Calculated properties

Calculations on $\mathrm{Si_{Hf}}$–$\mathrm{Lu_{Hf}}$ in monoclinic HfO$_{2}$ (charge -1, atom: Lu with 7 O at 2.12 to 2.32 Å, part of the defect) with HSE06 ΔSCF on r²SCAN geometries (remark: such values missed their lab check, which had only other elements) yield a Lu 4d binding energy minus that of lutetium substituting for hafnium in charge state -1 of 0.43 eV.